{"compound": "diffusive transport of silicon along the Σ5[001](210) symmetric tilt GB in tungsten (bcc)", "method": "r²SCAN", "remark": "this method missed its lab check; may depend on the cell's width", "relative energy of the substitutional Si–vacancy pair on W sites, referenced to the most stable Si state there [eV]": 1.53}